Computed values

crystal, space group, case, method, remark, result
the gas-phase reaction Si(CH3)3(N(CH3)2) + Si(OH)(NH2)3 → Si(CH3)3(OSi(NH2)3) + HN(CH3)2, -, second reactant: a molecular model of a silanol on nitride; surface modeled: silicon nitride, transition-state theory with Eckart tunneling on PW6B95-D3(BJ)//ωB97X-D3(BJ), not checked against measurements, log10(k∞/cm³ molecule⁻¹ s⁻¹) at 100 °C -25.1; log10(k∞/cm³ molecule⁻¹ s⁻¹) at 200 °C -23.4; log10(k∞/cm³ molecule⁻¹ s⁻¹) at 300 °C -22.3; log10(k∞/cm³ molecule⁻¹ s⁻¹) at 400 °C -21.6
a C dangling bond (backed by three Si) near the interface of SiO2 on the polar faces of 4H-SiC, -, "0.8 Å into the 4H-SiC from interface 2, the C face, (000-1), of 4H-SiC against SiO2, total charge 0, reaction: C-H → bare C + H on a nearby anion", DFT (r2SCAN), one path at one site in one model; the same calculation in HSE06 missed its lab check, forward activation energy 2.66 eV; reverse energy barrier 0.12 eV; reaction energy ΔEr (EFS − EIS) 2.54 eV
α-cristobalite SiO2(101) with 4.9 single silanols per nm², -, "reaction O-InMe2* + NH3 → O-InMe(NH2)* + CH4 (co-reactant's ligand exchange; following O-H* + InMe3 → O-InMe2* + CH4; the grafted In is bonded to one O and one OH of the surface), 1.63 nm² cell", r2SCAN+rVV10, not checked against measurements, "adsorption energy prior to reaction, negative for binding -0.84 eV; overall reaction energy, from separated reactants to separated products -0.64 eV; reaction energy at the most stable site found, from separated reactants to separated products -0.71 eV; reaction energy from separated reactants to adsorbed products, before desorption -0.81 eV; E_des of the gaseous product 0.17 eV"
gas-phase reaction Nb(O)Et3 → Nb(O)HEt2 + C2H4, -, -, CCSD(T)//PBE0-D3(BJ), not checked against measurements, ΔrH(298 K) 106.7 kJ/mol
Ir(111) with adsorbed IrCl3, -, -, r2SCAN+rVV10//rev-vdW-DF2, the same calculation in rev-vdW-DF2 missed its lab check, adsorption energy E_ads (negative = bound) -4.99 eV; formation energy E_f with respect to solid iridium and gaseous HCl and H2 -1.68 eV
alpha-Al2O3, -, "substitutional C impurity at the O site, 1 × 10²⁰ cm⁻³ defects in the -1 charge state, 1 unpaired electron each, excluding scattering by free carriers", HSE06 (partly with r2SCAN force constants) + T-matrix and Boltzmann transport, the same calculation in r2SCAN missed its lab check on dopants that give free carriers; the defect's scattering is probably a little low; leaves out scattering by the defect's spin or reorientation, phonon thermal conductivity normal to the c-axis at 300 K 34.3 W m-1 K-1; κL ∥ c at 300 K 35.9 W m-1 K-1
formation of Ru(SiH2Cl)(dmbd)Cl(CO)2 by gas-phase oxidative addition of SiH2Cl2 to Ru(dmbd)(CO)2, -, "dmbd: 2,3-dimethylbutadiene", transition-state theory with Eckart tunneling on PW6B95-D3(BJ)//ωB97X-D3(BJ), "the same calculation in ωB97M-V missed its lab check on rates; part of the path wasn't followed, so the barrier may be higher; overstated, as the saddle lies below the reactants; may be far slower at low pressure", log10(k∞/cm³ molecule⁻¹ s⁻¹) at 100 °C -15.6; log10(k∞/cm³ molecule⁻¹ s⁻¹) at 200 °C -15.7; log10(k∞/cm³ molecule⁻¹ s⁻¹) at 300 °C -15.8; log10(k∞/cm³ molecule⁻¹ s⁻¹) at 400 °C -15.8
third intermediate in the aqueous cleavage of the Si-O bond of SiF3-OSiH3 (a cluster model of SiO2) by OH⁻ with N(CH3)4⁺, -, "3 further explicit waters, etchant at 1 mol/L, its parts already together, associative path; at this point: adduct", B3LYP-D4/C-PCM, -, interatomic distance r(Si-O) for the bond to the departing group 2.004 angstrom
fully strained (unrelaxed in-plane) epitaxial Re layer on Ir(100), -, -, RPBE, the same calculation in r2SCAN+rVV10 missed its lab check on wetting, "wetting energy per atom for monolayer 1 (relative to unstrained bulk metal, negative if wetting is favorable) 0.40 eV; ΔEf (ML 2) per atom vs. unstrained bulk metal -0.03 eV; ΔEf (ML 3) per atom vs. unstrained bulk metal -0.03 eV; Δγ for the first monolayer, bulk-metal reference 0.84 J/m^2; Eb per atom at 1 ML vs. free atoms (positive = bound) 6.65 eV; E_buried − E_overlayer per film atom, for the first monolayer under the top substrate layer -1.02 eV"
Mo(110) (clean surface), -, "MoO2Cl2 adsorbed on a full inhibitor layer of methanesulfonic acid (bound by MeSO3H → CH3SO3* + ½ H2; 5.9 per nm²), 1.54 nm² surface unit cell", rev-vdW-DF2//r2SCAN+rVV10, not checked against measurements, molecular ΔE_ads (negative for binding) -0.78 eV
W(110) (clean surface), -, "reaction HfCp(NMe2)3 → C11H22HfN3* + H* (by C-H scission; HfCp(NMe2)3 = (cyclopentadienyl)tris(dimethylamido)hafnium), 1.13 nm² surface unit cell", RPBE//r2SCAN+rVV10, r2SCAN+rVV10 missed its lab check on barriers; crowded by its periodic images, TS energy relative to separated reactants 0.70 eV
the gas-phase reaction Al(CH3CH(CH3)O)(N(CH3)2)2 → AlH(CH3CH(CH3)O)(N(CH3)2) + CH3NCH2, -, -, transition-state theory on r2SCAN-D4//PBE0-D3(BJ) with Lindemann falloff, the same calculation in ωB97M-V missed its lab check on main-group rates; the saddle lies below the separated products, log10 of the pressure-dependent rate constant in s⁻¹ at 300 °C and 100 Pa of N2 -1.5
"CO/Si(111):H, with each top-layer Si bonded to a single H", -, "adsorbed without dissociation, 0.87/nm²", CCSD(T)-corrected RPA+rSE//r2SCAN+rVV10, not checked against measurements, adsorption energy (negative if bound) -0.07 eV
Ag2CaGe2, I4/mmm, -, r2SCAN + Boltzmann transport, this method missed its lab check, phonon-limited electrical resistivity along a at 295 K 14.1 μΩ-cm; phonon-limited electrical resistivity along c at 295 K 8.27 μΩ-cm; direction-averaged phonon-limited resistivity at 295 K 11.4 μΩ-cm
reaction TaCp2* → Ta(Cp)* + (Cp)* on Si-terminated TaSi2(10-12), -, -, rev-vdW-DF2, this method puts whole depositions too far uphill, ΔrE for separately adsorbed species -1.14 eV
amorphous In-Ga-Zn oxide (In:Ga:Zn = 5:1:3), -, "O atom (bonded to 3 In at 2.11 to 2.21 Å), defect-free, quenched sample 1", LAK on r2SCAN geometries, such values missed their lab check; a learned potential made the glass, ¹⁷O C_Q -3.31 MHz
monoclinic (P21/c) Hf0.5Zr0.5O2 with Sc on 6.25% of the cation sites and compensating vacancies on 1.56% of the O sites, -, "clamped to the polar phase's (111) plane at -1% biaxial strain, in its own lowest orientation, one quasi-random Hf15Zr15Sc2O63 cell", r2SCAN+rVV10, the monoclinic phase is strongly distorted, cell volume per cation 34.75 Å³; mean in-plane stress (tensile positive) 0.5 GPa
"Ge(100)-p(2×2) (clean, buckled dimers)", -, "S atom (bonded to H and C, and to Ge of the surface) of intact adsorbed EtSH, adsorption density 0.78 nm⁻²", HSE06 ΔSCF on r2SCAN+rVV10 geometries, "not checked against measurements; less sure, as electrons probably drifted into a level that the hole pulls down", S 2p3/2 XPS chemical shift with respect to gaseous ethanethiol (S bonded to H and C) -0.28 eV
transition state of the gas-phase protolysis Ir(EtCp)(chd) + HCOOH → Ir(HCOO)(chd) + EtCpH, -, "singlet path; EtCpH: 1-ethylcyclopentadiene, chd: 1,3-cyclohexadiene", ωB97X-D3(BJ), -, r(H–C) for the bond being formed 1.39 angstrom; MBO of the forming H–C bond 0.45
amorphous InGaZnO4, -, "O atom (neighbours Ga at 1.88 Å (which has 4 O), Zn at 1.99 Å (4 O), Zn at 2.00 Å (4 O), Zn at 2.05 Å (4 O); 2.63 Å from the defect) at interstitial H (charge 0; as H on metal; nearest metals Zn at 1.7 Å, In at 2.2 Å, Ga at 2.7 Å, Ga at 3.1 Å and Ga at 3.2 Å)", HSE06 on r2SCAN geometries, a learned potential made the glass; the structure isn't a minimum in HSE06; this form is never the stable one in HSE06, isotropic ¹⁷O hyperfine constant a_iso -14.3 MHz; ¹⁷O hyperfine principal value (smallest in magnitude) -1.7 MHz; ¹⁷O hyperfine coupling Ayy (intermediate-magnitude principal value) -1.9 MHz; ¹⁷O HFC tensor principal value of greatest magnitude -39.2 MHz
intermediate in the gas-phase ligand-exchange reaction TiF4 + AlH3 → TiHF3 + AlH2F, -, "total spin 0, having both the existing and the new bonds", r2SCAN-D4//ωB97X-D3(BJ), not checked against measurements, enthalpy at 298 K with respect to the infinitely separated reactants -94.4 kJ/mol
Si–O bond cleavage in SiF3-OGe(OH)3 (a cluster model of SiGe oxide) by aqueous HF2⁻, -, "3 added explicit waters, c(etchant) = 1 mol/L, associative path instead of the lowest path located", ωB97M-V/SMD//B3LYP-D4, "this method missed its lab check; rough, as a constrained structure stands in for a saddle", ΔG‡ at 25 °C (maximum rise in G from the reactants or any prior minimum) 25.6 kJ/mol
ZnO (P63mc) with I on 6.25% of the O sites (2.6×10²¹ cm⁻³), -, "periodic array of neutral dopants, at the undoped r2SCAN lattice, no spin-orbit coupling", TASK on r2SCAN geometries, not checked against measurements, "dopant-induced VB edge shift (host-core reference) 0.119 eV; remaining spectral weight at the top of the valence band 65 %; I share of the VB edge 15 %; change in CBM energy due to doping, with the host atom cores as reference -0.190 eV; Bloch character retained by the conduction band edge 82 %; I contribution to the conduction band minimum 1.5 %"
"Hf0.5Zr0.5O2:Ti (Pca2₁, Ti on 6.25% of cation sites)", -, "(111) film, -1% biaxial strain, Hf15Zr15Ti2O64 SQS cell, single domain, axis 1 = long axis, axis 3 ∥ P (fluorite reference)", r2SCAN+rVV10, not checked against measurements, elastic tensor component C44 92 GPa; elastic tensor component C55 96 GPa; elastic tensor component C66 137 GPa